Simulation summary

formula; system; functional; remark; total energy relative to the AbC AbC-stacked bilayer [meV per unit cell]; vertical separation between the closest atomic planes of neighboring layers [Å]
MgBr2 on ZrSe2, parallel, at the midpoint between AbC AbC and AbC BcA stacking; sites lettered from the bottom, anions in capitals, strained to a common lattice; optB86b-vdW; "not checked against measurements; sensitive to the choice of valence shells"; 18.29; 3.297